DFT results

When RaCu2O4 (Fmmm) is calculated with r2SCAN+U, the density ρ is 5.96 g/cm3 and the energy relative to competing phases is -27 meV per atom.
We ran r2SCAN on BeNiSi (P4/nmm, tetragonal) and found that its magnetization M is 0.00 μB/atom.